Calculated properties

LiSrAl2InP4 (space group P-42m) was studied in DFT (PBEsol) (remark: doubtful: the cell and its end members may not have kept one structure), where its ΔH_mix relative to LiSrIn₃P₄ (P4̄3m) and LiSrAl₃P₄ (P4̄3m) equals -12.29 meV/atom.